Within r2SCAN+D3(BJ), C1 Ge1 (P6_3/mmc) (at 2 GPa) is found to have a cell parameter a of 3.202 Å, a unit-cell parameter c of 6.870 Å, a density of 4.608 g/cm3, a nearest-neighbor distance averaged over all atoms of 1.849 Å, a distance from germanium to the closest atom in its first coordination shell of 1.849 Å and a distance from germanium to the furthest atom in its first coordination sphere of 1.849 Å. Hg4 S5 Sn2 Te1 (P3m1) (at 2 GPa) was studied in r²SCAN, where its cell volume per atom equals 22 Å³/atom. Within r²SCAN, a sheet of MoVS4 (+2% uniaxial strain in its plane, at right angles to a shortest lattice vector) is found to have a calculated band gap E_g of 0.0 eV. Within GGA-PBE, MgZnO2 (P3m1) (remark: doubtful) is found to have a ν_VRH of 0.338 and a polycrystalline P-wave velocity of 6.641 km/s. Ba2MnHgS4 (P4/mmm) (spins alternating (001) planes) was studied in HSE03, where its calculated band gap E_g equals 0.0 eV. Co2FeMg (Fm-3m) was studied in LDA (VWN), where its calculated band gap E_g equals 0.0 eV. B1 Mo1 Ni1 (Pnma) was studied in GGA-PBE, where its maximum local spin moment equals 0.000 μ_B. Within PET-OMAD-S (machine-learned potential), Al1 In1 N1 Sb1 (P3m1) is found to have a lowest ω_opt(Γ) (< 0 if imaginary) of 54.49 1/cm. Within LDA, In3Ge2 (C2/m) is found to have a density of states within about 0.2 eV of the Fermi energy of 0.443 states/eV per atom. α-CsCl (Pm-3m) was studied in GW (G0W0 from LDA), where its calculated band gap E_g equals 7.8 eV. When it is measured, the band gap is 8.3 eV (CsCl type, mostly low-temperature values). Within GGA-PBE, a two-dimensional crystal of S9 Se1 Sn5 (+3% biaxial strain in its plane) (remark: doubtful) is found to have an E_vac − E_VBM of 6.6 eV. Lu3 Ni4 Sb4 Y1 (P-43m) (at 3 GPa) was studied in GGA-PBEsol (remark: without LO-TO splitting), where its ω_max(Γ) equals 231 1/cm. B1 Nb2 (P-3m1) was studied in GGA-PBEsol, where its ab-plane ρ × λ equals 8.446 10⁻¹⁶ Ω m² and its ρλ along the c-axis equals 14.19 10⁻¹⁶ Ω m². Sr9Mg2Gd2Si10 (C2/m) was studied in PBE+U, where its E_form equals -0.4 eV atom⁻¹. Within GGA-PBEsol, Pb2MnFeO6 (P4/mmm) is found to have a magnetization M of 0.6 μ_B/atom. FeCo2Pt (Cm) (+0.75% uniaxial strain along [001]) was studied in GGA-PBE, where its cell parameter a equals 8.933 Å, its b lattice parameter equals 5.268 Å, its unit-cell parameter c equals 6.404 Å, its density equals 12.20 g/cm3, its nearest-neighbor distance averaged over all atoms equals 2.547 Å and its distance from cobalt to the closest atom in its first coordination shell equals 2.513 Å.